Calculated properties

scheelite-type hafnium orthosilicate (I41/a) by PBE0 -> theoretical E_gap 7.51 eV [observed: HfSiO4 (amorphous): band gap = 6.0 eV]
As2SSn (R3m) by HSE -> theoretical E_gap 0.00 eV
K2Li2S4Ti (P42/mcm) by DD-RSH-CAM -> theoretical E_gap 4.71 eV
alpha-MoCl3 (C2/m) by r2SCAN+rVV10 -> theoretical E_gap 2.06 eV
Li6O4Zn (P42/nmc) by HSE -> theoretical E_gap 5.50 eV
Lu2S3 (Fddd) by GGA-PBE -> theoretical E_gap 1.69 eV [observed: Lu2S3 (corundum, R-3c): band gap = 3.18 eV]
NPbSc2 (P63/mmc) by r²SCAN -> theoretical E_gap 0.00 eV
Pd4Y5 (P-1) by r²SCAN -> theoretical E_gap 0.00 eV
B4Sc3Zn (Pmmm) by r²SCAN -> theoretical E_gap 0.00 eV
CsF6NaTh (Amm2) by HSE -> theoretical E_gap 7.16 eV
InLuO6Te (P321) by r2SCANh -> theoretical E_gap 4.32 eV
AsBiFr2Sr2 (P21/m) by HSE -> theoretical E_gap 1.40 eV
IrNiW (P21/m) by r²SCAN -> theoretical E_gap 0.00 eV
Hf5Nb3Te4 (P4mm) by r2SCAN+D4 -> theoretical E_gap 0.00 eV
BaSb2Zn2 (Pnma) by HSE -> theoretical E_gap 0.22 eV
Cl4PdTl2 (P4/mmm) by HSE -> theoretical E_gap 1.86 eV
Li2ZnBe2Se4 (P-4m2) by r2SCANh -> theoretical E_gap 3.36 eV
y-YDS by HSE -> theoretical E_gap 7.07 eV
AlNO2Zr (P3m1) by HSE -> theoretical E_gap 3.81 eV
CI2Lu2 (P3m1) by r2SCAN+rVV10 -> theoretical E_gap 0.74 eV
Cs4Sn2I7Br5 (Pm) by HSE -> theoretical E_gap 1.26 eV
HgTe2Tl2 (P21/c) by HSE -> theoretical E_gap 0.81 eV
Al4HoTb (F-43m) by r²SCAN (remark: 4f levels left out) -> theoretical E_gap 0.00 eV
R-niobia by r2SCAN+rVV10 -> theoretical E_gap 2.69 eV [observed: Nb2O5 (amorphous): band gap = 3.4 eV]